{"formula": "the reaction Rh(acac)(cod)* → Rh(cyclo[CH2CH2CHCHCH2CHCHCH])(acac)* + H* on Rh(211) precovered with 7.9 NH per nm²", "case": "1.78 nm² cell, acac: acetylacetonate, cod: 1,5-cyclooctadiene", "xc": "r²SCAN+rVV10//rev-vdW-DF2", "remark": "the same calculation in rev-vdW-DF2 missed its lab check on clean surfaces' barriers; the surface itself rearranges; any barrier to entering the layer is left out; the slab's lower magnetic state isn't used", "TS energy vs. gas-phase reactant [eV]": -0.30}
{"formula": "amorphous In-Ga-Zn oxide (In:Ga:Zn = 3:2:1)", "case": "O atom (bonded to 2 Ga and 1 Zn at 1.83 to 2.06 Å), defect-free, quenched sample 7", "xc": "r²SCAN with semicore states", "remark": "such values missed their lab check; a learned potential made the glass; the sign means little, as η is near 1", "¹⁷O C_Q [MHz]": 3.38}
{"formula": "amorphous indium-zinc oxide (1:5 In:Zn)", "case": "O atom (bonded to 1 In and 3 Zn; 3.30 Å from the defect) at an O vacancy holding one H (charge -1; as H on metal; the missing O was bonded to 2 In and 1 Zn; nearest metals In at 1.7 Å, Zn at 1.8 Å, In at 2.6 Å, Zn at 2.8 Å and In at 3.0 Å)", "xc": "HSE06 on r²SCAN geometries", "remark": "such values missed their lab check; a learned potential made the glass; it may ionize in a larger cell; metals trap two of the electrons, and in HSE06 such forms are almost never as stable as charge +1", "¹⁷O C_Q [MHz]": 2.79}
{"formula": "hydroxylated alpha-phase Al₂O₃ (0001) with 15.3 × 10¹⁴ bridging OH groups per cm²", "case": "surface O atom (bonded to 2 Al, and to Zr of the adsorbate; level with the adsorbate-free surface's top heavy atom; one of 3 alike) beside the adsorbed product of the step O-H* + (O)2ZrCl2* → (O)3ZrCl* + HCl (earlier: ZrCl4 binds at O-H and loses Cl as HCl, then the grafted group loses Cl as HCl to another O-H), coverage 0.73 × 10¹⁴ cm⁻²", "xc": "HSE06 ΔSCF on r²SCAN+rVV10 geometries", "remark": "its lab check passed, but had no case like this; the product may have lower forms", "binding energy Eb of the oxygen 1s level with respect to the vacuum level of the surface without adsorbates (calibrated to one measured line) [eV]": 534.23, "O 1s chemical shift referenced to the substrate's own O 1s line [eV]": 0.07}
{"formula": "single Ru adatom on O-covered Ir(111) (θ_O = 0.25 ML)", "xc": "r²SCAN+rVV10", "remark": "this method missed its lab check on metal adatoms; a lower site may have been missed; the adatom is metastable, as it's lower once it enters or rearranges the surface; the added element's arrangement is assumed", "adsorption energy referenced to the isolated gas-phase atom (negative if bound) [eV]": -5.341}
{"formula": "bare Pd(111)", "case": "surface Pd atom (bonded to H and 9 Pd, and to Si of the adsorbate; 0.1 Å above the adsorbate-free surface's top heavy atom; one of 2 alike) beside the adsorbed product of the step SiH4 → SiH3* + H*, coverage 0.95 per nm²", "xc": "RPBE ΔSCF on r²SCAN+rVV10 geometries", "remark": "its lab check passed, but had no case like this; the product may have lower forms", "Pd 3d5/2 core-level binding energy relative to EF (calibrated against one experimental peak) [eV]": 335.96, "Pd 3d5/2 chemical shift referenced to the substrate's own Pd 3d5/2 line [eV]": 0.87}
{"formula": "IrAl", "sg": "Pm-3m, cubic", "case": "vacancy-mediated migration of cadmium, replacing aluminum, with an aluminum-site vacancy as its partner", "xc": "PBEsol on r²SCAN geometries", "remark": "the same calculation in r2SCAN missed its lab check", "extrinsic diffusion activation energy (fixed vacancy concentration) [eV]": 2.41}
{"formula": "a-InGaZnO (In:Ga:Zn = 1:2:1)", "case": "O atom (bonded to 1 In, 1 Ga and 1 Zn; 3.26 Å from the defect) at interstitial H (charge -1; as H on metal; nearest metals Zn at 1.6 Å, Zn at 1.8 Å, Zn at 2.9 Å, In at 3.3 Å and Ga at 3.5 Å)", "xc": "r²SCAN", "remark": "such values missed their lab check; a learned potential made the glass; usually not the lowest form at this charge; includes a lasting rearrangement of the glass", "¹⁷O C_Q [MHz]": 4.20, "quadrupolar asymmetry parameter ηQ": 0.31}
{"formula": "the reaction Mo((CH3)3CN)2(N(CH3)2)2* → Mo((CH3)3CN)(N(CH3)2)2* + (CH3)3CN* on Si-terminated tetragonal MoSi2(112) precovered with 4.8 Cl per nm²", "case": "1.65 nm² cell", "xc": "harmonic transition-state theory on RPBE//rev-vdW-DF2", "remark": "the surface itself rearranges; the layer rearranges into a higher form than its reference, and a lower one may exist; only an estimate, as no saddle converged; may be too fast, as any rise to the separated fragments isn't counted", "log10 of the unblocked reaction probability per gas-surface encounter at 300 °C (no blocking by the layer)": -67.0}
{"formula": "ordered PbZr₀.₅Ti₀.₅O₃", "sg": "R3m, rhombohedral", "case": "rhenium-on-zirconium substitution", "xc": "HSE06", "closest rhenium–oxygen distance, charge state 0 [Å]": 1.98, "Re displacement from the ideal lattice site, charge state 0 [Å]": 0.18, "closest rhenium–oxygen distance, charge state -1 [Å]": 1.98, "Re displacement from the ideal lattice site, charge state -1 [Å]": 0.16, "closest rhenium–oxygen distance, charge state -2 [Å]": 2.01, "Re displacement from the ideal lattice site, charge state -2 [Å]": 0.13}
{"formula": "bare β-Ga2O3(010)", "case": "S atom (in SH; bonded to H, and to 2 Ga of the surface) of reacted H2S (split into SH (on Ga) and H (on O)), coverage 0.73 per nm²", "xc": "r²SCAN ΔSCF on r²SCAN+rVV10 geometries", "remark": "not checked against measurements; the surface is metastable, as it has a lower form; other products may be lower", "XPS chemical shift of S 2p3/2 vs. S bonded to 2 H in H₂S(g) [eV]": -1.23, "initial-state contribution to the S 2p3/2 core-level shift relative to S bonded to 2 H in gas-phase H₂S [eV]": 1.26, "final-state relaxation contribution to the S 2p3/2 chemical shift from sulfur bonded to 2 hydrogen atoms in the free H₂S molecule [eV]": -2.49}
{"formula": "H-elimination step SiH₃OCH(CH₂N(CH₃)₂)(CH₃)(ad) → SiH₂OCH(CH₂N(CH₃)₂)(CH₃)(ad) + H(ad) on Ni(111)", "xc": "harmonic transition-state theory on rev-vdW-DF2", "remark": "this method missed its lab check on barriers; the path may rise further; it probably has a faster way to split; only an estimate, as no saddle converged", "log10 of the rate constant of the forward reaction in s⁻¹ at 200 °C": 9.8, "log10 of the rate constant of the forward reaction in s⁻¹ at 300 °C": 10.2, "log10 of the rate constant of the forward reaction in s⁻¹ at 400 °C": 10.5, "log10 kb (s⁻¹ per site, unit coverages) at 300 °C": -5.2, "log10 of the reactive sticking coefficient at 300 °C": -0.1}
{"formula": "monoclinic zirconium(IV) oxide", "case": "arsenic-on-zirconium substitution, total magnetization (μB): 0 for q = +1, 1 for q = 0", "xc": "r²SCAN", "remark": "one charge is never the lowest (negative U); this method missed its lab check", "ε(+/0) − Ev [eV]": 2.02, "Ec − ε(+/0) [eV]": 2.14}
{"formula": "fluorinated ZnO(10-10) (wurtzite) with F at 11.9 per nm²", "case": "surface O atom (bonded to Zn, and to W of the adsorbate; 0.2 Å above the adsorbate-free surface's top heavy atom) beside reacted WF6 (split into F5W (on O and Zn) and F (on Zn)), coverage 0.75 × 10¹⁴ cm⁻²", "xc": "r²SCAN on r²SCAN+rVV10 geometries", "remark": "the surface is metastable, as it has a lower form; other products may be lower; less sure, as electrons probably drifted into a level that the hole pulls down", "final-state partial charge on O from Bader analysis, including the charge of the core hole [e]": -0.60}
{"formula": "Si occupying one C site near the interface between (1-100)-oriented 4H-SiC and its SiO₂ overlayer", "case": "at a depth of 0.7 Å in the 4H-SiC from interface 1, site bound to 4 Si", "xc": "HISS", "remark": "one site in one model; includes a wider rearrangement of the stack; a charge may be bound only by the small cell; the same calculation in HSE06 missed its lab check", "ε(+1/0) − E_VBM, 4H-SiC [eV]": 0.91}
{"formula": "α-AlF3(01-12) at its sixfold site", "case": "reaction Al* + pyridine(g) → Al(py)* (py = pyridine) at a top Al atom (originally bonded to 6 F), 1.92 nm² cell", "xc": "rev-vdW-DF2//r²SCAN+rVV10", "remark": "not checked against measurements; a state may be metastable", "energy change on ligand uptake [eV]": -1.74}
{"formula": "Zr-site-substituted BaZrO₃ in the perovskite structure (6 Sn per 8 f.u.)", "case": "one special quasirandom structure relaxed to zero stress, space group P4/mmm, pseudocubic a ≤ b ≤ c", "xc": "PBEsol", "remark": "not checked against measurements; its symmetry isn't settled", "unit-cell dimension a [Å]": 4.130, "unit-cell edge length b [Å]": 4.130, "cell length c [Å]": 4.150, "volume per formula unit [Å³]": 70.79, "mean interoctahedral B–X–B bond angle [degrees]": 180.0}
{"formula": "reaction HfCpCl* → HfCl* + (Cp)* on Hf/N-terminated HfN(100)", "xc": "r²SCAN+rVV10//rev-vdW-DF2", "remark": "this method puts whole depositions too far uphill", "ΔE of reaction with adsorbates at infinite separation [eV]": 1.20}
{"formula": "zinc-blende BP", "sg": "F-43m", "case": "interstitial Ti, charge +1, 3 unpaired electrons", "xc": "PBEsol", "titanium–boron distance for the 4 closest boron neighbors [Å]": 2.07, "harmonic titanium–boron stretch constant for the 4 closest boron atoms [eV/Å²]": 10.2, "titanium–phosphorus distance for the 6 closest phosphorus neighbors [Å]": 2.39, "harmonic titanium–phosphorus stretch constant for the 6 closest phosphorus atoms [eV/Å²]": 8.7}
{"formula": "tetragonal strontium titanium trioxide", "sg": "I4/mcm, tetragonal", "case": "rhenium-on-titanium substitution, charge +1, spin 1, about C1 symmetry, nucleus: Ti with 6 O at 1.90 to 2.00 Å, 3.91 Å from the atom with the most spin", "xc": "PBEsol on HSE06 geometries", "remark": "some of the distortion may be the host's own", "net spin within the atom's Voronoi cell [electrons]": 0.077}
{"formula": "Si(110), with one F on each top Si atom", "case": "etch step (*Si)(*SiF)2SiF + HCl(g) → (*Si)(*SiF)SiClF + *SiHF (HCl breaking the Si-Si chain bond), 1.25 nm² cell", "xc": "RPBE//r²SCAN+rVV10", "remark": "not checked against measurements", "energy of adsorption before reaction (negative = favourable) [eV]": 0.14, "ΔE (separated reactants → product) [eV]": 0.97}
{"formula": "restructured form of amorphous HfO₂ with F", "case": "recoil ejection of HfF from the surface, one trajectory at a recoil energy of 26.12 eV, collective outward-normal kick to HfF including bridging ligands, 4 Hf-O, 2 Hf-F and 1 F-Hf surface bonds, Hf 3.49 Å below the highest atom, 1.19 nm² cell, 0 K, departing species defined as the kicked atoms and any ligands hanging on them, excluding any that split off", "xc": "r²SCAN molecular dynamics", "remark": "a learned potential made the glass", "greatest force pulling the departing fragment back [eV/Å]": 8.63, "rise of the departing fragment at the maximum attractive force [Å]": 0.95}
{"formula": "polar orthorhombic HfO₂ (space group 29) with cation-site La at 6.25% and compensating O vacancies on 1.56% of the O sublattice", "case": "(111) film, in-plane biaxial strain -3%, a single quasi-random Hf₃₀La₂O₆₃ configuration, best (lowest) unconstrained path found for reversing P in 32 f.u.", "xc": "r²SCAN+rVV10", "volume per cation site at the transition state [Å³]": 32.79, "calculated Eg (at the transition state) [eV]": 3.78}
{"formula": "H/Mo(100) with 10.1 H atoms nm⁻² adsorbed on the originally clean surface", "case": "0.79 nm² slab cell", "xc": "r²SCAN+rVV10", "remark": "r2SCAN+rVV10's magnetism here may be an artefact; this method missed its lab check on level shifts", "electronic work function [eV]": 4.82, "shift in work function (ΔΦ) caused by the surface modification [eV]": 0.67}
{"formula": "isolated slab with 6 metal-atom layers built from bulk P42/nmc ZrO₂ in the (101) orientation", "case": "orientation indexed to a 3.6 × 3.6 × 5.2 Å cell, clean slab, 1 substitutional Hf at Zr sites in each 45 Å² lateral cell, dopants in cation layer 1 from the surface", "xc": "r²SCAN+rVV10", "remark": "not checked against measurements", "average bond-vector distortion on doping, cation layer 1 counted from the dopant side [Å]": 0.04, "average bond-vector distortion on doping, cation layer 2 counted from the dopant side [Å]": 0.01, "average bond-vector distortion on doping, cation layer 3 counted from the dopant side [Å]": 0.00, "average bond-vector distortion on doping, cation layer 4 counted from the dopant side [Å]": 0.00, "average bond-vector distortion on doping, cation layer 5 counted from the dopant side [Å]": 0.01, "average bond-vector distortion on doping, cation layer 6 counted from the dopant side [Å]": 0.02}
{"formula": "diamond (carbon)", "case": "carbon self-interstitial, charge +1, D2 but nearly D2d symmetry, local vibrational mode: the 2nd highest of 2", "xc": "r²SCAN", "fraction of the mode's kinetic energy localized on the defect's C atom": 0.49, "E_kin(atom)/E_kin(mode) for C at 1.41 Å from the defect's C (higher ratio of 2 such atoms)": 0.26, "E_kin(atom)/E_kin(mode) for C at 1.41 Å from the defect C (smaller ratio of 2 such atoms)": 0.22, "displacement angle θ relative to ⟨110⟩ (defect C) [degrees]": 6}
{"formula": "zirconium boride", "sg": "P6/mmm, hexagonal", "case": "titanium-on-zirconium substitution, Δμi ≤ 0 and vacancy E_f ≥ 0 as the only bounds on the rich limits, no limits from other compounds", "xc": "RPBE on r²SCAN geometries", "remark": "not checked against measurements; may not be converged with the cell's size", "dissolution energy of Ti from bulk Ti (Zr-rich) [eV]": 0.28, "dissolution energy of Ti from bulk Ti (B-rich) [eV]": -2.71}
{"formula": "α-cristobalite SiO2(101) with 4.9 single silanols per nm²", "case": "reaction O-Sn(NMe2)3* + H2S → O-Sn(NMe2)2(SH)* + HNMe2 (co-reactant's ligand exchange; following O-H* + Sn(NMe2)4 → O-Sn(NMe2)3* + HNMe2; the grafted Sn is bonded to one O of the surface), 1.63 nm² cell", "xc": "HSE06-D3(BJ)//r²SCAN+rVV10 with a CCSD(T) cluster correction", "remark": "not checked against measurements", "pre-reaction adsorption energy (negative = energetically favorable) [eV]": -0.56, "reaction energy with reactants and products at infinite separation [eV]": -0.60, "energy change on going from infinitely separated reactants to surface-bound products, before any desorb [eV]": -0.62, "energy cost of releasing the product molecule from the surface into the gas phase [eV]": 0.02}
{"formula": "quartz-type germanium(IV) oxide", "case": "phosphorus-on-germanium substitution adjacent to a germanium vacancy defect, charge-state-specific ground-state geometry", "xc": "HSE06", "remark": "depends on the cell's size; not checked against measurements", "minimum eigenvalue of the elastic dipole tensor P(q = -1), electron chemical potential at the VBM (positive for a defect that expands the host) [eV]": -22.9, "elastic dipole P_mid (intermediate eigenvalue, positive for outward expansion of the crystal), charge -1, EF = VBM [eV]": -5.4, "highest principal component of the elastic dipole tensor, P_max (charge state -1, Fermi level at the valence band maximum, positive for expansion of the host) [eV]": 2.5}
{"formula": "rhombohedral lanthanum aluminium oxide", "sg": "R-3c, rhombohedral", "case": "nitrogen-on-oxygen substitution adjacent to a strontium-on-lanthanum substitution, charge +2, C1 symmetry, local vibrational mode: the 2nd highest of 3 found about its light atoms, mainly a stretch of O-N", "xc": "PBEsol at r²SCAN's lattice", "remark": "its lab check passed, but had no case like this", "vibrational frequency in the harmonic approximation [cm-1]": 871}
{"formula": "Sr-doped polar orthorhombic (Pca2_1) HfO₂ with Sr on 3.12% of cation sites, compensating vacancies on 1.56% and uncompensated vacancies on 3.12% of the O sites", "case": "0 GPa, one Hf₃₁SrO₆₁ quasirandom supercell, spatially uniform +P to −P switching, cross-plane oxygen motion through Pbcm", "xc": "LDA", "remark": "the same calculation in r2SCAN+rVV10 missed its lab check; real films switch at far lower fields", "forward intrinsic coercive field (maximum-slope estimate from the switching path) [MV/cm]": 18.0, "ideal coercive field from the steepest point of the switching energy profile, backward [MV/cm]": 17.2}
{"formula": "3C-SiC", "sg": "F-43m", "case": "Be on Si's site, 3C polytype, charge -1, spin 1/2, about C3v symmetry, nucleus: C with 1 Be at 1.82 Å and 3 Si at 1.85 to 1.86 Å, 3.22 Å from the atom with the most spin, mean of 3 alike", "xc": "r²SCAN on HSE06 geometries", "remark": "in a test radical the isotropic part was over 25% off the all-electron value", "A_iso(¹³C) [MHz]": 12.3, "anisotropic ¹³C HFC A_aniso (A∥ = A_iso + 2A_aniso) [MHz]": 4.35}